Relaxed structures from a DFT study of Ca on Al's site in Ga7AlAs8 (F-43m)

They can include metastable forms and reference structures, such as a clean host or a free molecule. Learned potentials proposed many of the starting structures, and made any amorphous part.

A periodic cell (Al3As32CaGa28, charge -1), relaxed in DD-RSH-CAM with forces of up to 0.10 eV/Å left:
64
Lattice="0 11.3396 0 -11.3396 0 0 0 0 11.3396" pbc="T T T"
Al -0.009 5.667 0.007
Al -5.67 11.327 0.007
As -7.089 1.385 1.374
As -1.415 1.419 1.414
As -9.95 4.247 1.374
As -4.244 4.253 1.416
As -7.082 7.092 1.415
As -1.389 7.092 1.389
As -9.917 9.921 1.414
As -4.244 9.946 1.388
Ga -8.5 0.001 2.833
Ga -2.833 0.002 2.832
Ga -11.334 2.836 2.832
Ga -5.686 2.793 2.782
Ga -8.542 5.65 2.781
Ga -2.807 5.704 2.806
Ga -11.333 8.503 2.832
Ga -5.632 8.529 2.806
As -7.241 4.096 4.07
As -4.139 7.197 4.14
As -4.248 1.425 4.246
As -1.417 4.253 4.243
As -9.911 7.087 4.247
As -7.081 9.919 4.243
As -1.389 9.946 4.243
As -9.963 1.373 4.25
Ga -8.54 2.795 5.627
Ga -2.806 8.53 5.632
Ga -5.665 0 5.663
Ga -2.782 2.793 5.685
Ca -5.722 5.615 5.722
Ga -11.337 5.67 5.663
Ga -8.543 8.553 5.684
Al -0.008 11.327 5.669
As -7.076 1.432 7.076
As -1.375 1.386 7.089
As -9.904 4.26 7.075
As -1.415 7.091 7.081
As -4.245 9.92 7.08
As -9.95 9.96 7.089
As -4.07 4.095 7.24
As -7.241 7.267 7.241
Ga -8.494 0.015 8.492
Ga -2.834 0.001 8.499
Ga -11.32 2.842 8.492
Ga -5.627 2.796 8.54
Ga -8.54 5.708 8.54
Ga -2.782 5.651 8.541
Ga -11.335 8.503 8.5
Ga -5.685 8.554 8.541
As -9.916 1.419 9.916
As -1.374 4.247 9.948
As -7.076 4.259 9.903
As -4.249 7.087 9.911
As -1.415 9.922 9.918
As -7.09 9.961 9.948
As -4.25 1.373 9.962
As -9.963 7.085 9.961
Ga -11.336 0 11.336
Ga -8.493 2.842 11.32
Ga -2.833 2.836 11.333
Ga -5.665 5.67 11.337
Ga -8.5 8.502 11.334
Ga -2.833 8.502 11.332
